r2SCAN+rVV10//rev-vdW-DF2 gives the bond scission of adsorbed BCl2 that gives BCl* and Cl* on rhodium (211) (remark: not checked against measurements; the slab's lower magnetic state isn't used) a reaction energy (each species adsorbed separately) of -1.35 eV.
r2SCAN+rVV10 predicts that the reaction Al (adatom) + Si (top layer) → Al (top layer) + Si (adatom) (an adatom's exchange into the top layer) on biaxially strained (−1.5%) clean Si(001)-(2×1) (surface cell area 2.29 nm²) (remark: not checked against measurements) has a reaction energy of 0.45 eV and a reaction energy (to the product, at the best site found) of 0.07 eV.
r2SCAN+rVV10 predicts that the reaction Si-H + HF → Si-F + H2 of one molecule with one Si-H bond in hydrogenated amorphous silicon carbonitride (a-SiCN:H, 39 at.% H, Si36N22C28H54 cell) (attack at Si bearing 1 H and 3 N, leaving H attached to 1 Si, one 1.47 Å bond chosen as representative) (remark: this method missed its lab check on reaction energies; the glass is a bond-switching model) has a reaction energy (from the free gas and the empty glass, with the by-product removed to the gas, negative if favourable) of -1.52 eV.
optB88-vdW//rev-vdW-DF2 predicts that bond scission in CH2C(CH2)N* to give CH2CN* and CH2* on the NiSi(111) slab terminated by Ni and Si and precovered with silicon at 13.0 atoms/nm² (1.16 nm² surface supercell) (remark: not checked against measurements) has a reaction energy (each species adsorbed separately) of 0.11 eV.
r2SCAN+rVV10//rev-vdW-DF2 predicts that BO* + * → B* + O* on Al-terminated Al3Ti(110), with * a surface site (remark: not checked against measurements; the surface itself rearranges) has a reaction energy (each species adsorbed separately) of 0.37 eV.
RPBE//rev-vdW-DF2 predicts that the reaction Al(acac)(CH3)* → Al(CH3)* + acac* on Mo(321) (acac: acetylacetonate) (remark: this method puts whole depositions too far uphill) has a reaction energy (each species adsorbed separately) of -0.11 eV.
RPBE//rev-vdW-DF2 predicts that the reaction Al(C2H5)(dmap)* → Al(dmap)* + C2H5* on Al/Ni-terminated NiAl(110) (dmap: 1-dimethylamino-2-propoxide) (remark: this method puts whole depositions too far uphill) has a reaction energy (each species adsorbed separately) of 0.53 eV.
rev-vdW-DF2//r2SCAN+rVV10 gives the reaction Br* + H* → HBr(g) (recombinative desorption) at two neighbouring atoms of a step's edge (C-Br and C-H) on otherwise H-terminated 4H-SiC(0001) with bilayer steps (surface cell area 2.62 nm²) (remark: not checked against measurements) a reaction energy (to the separated products) of 3.24 eV.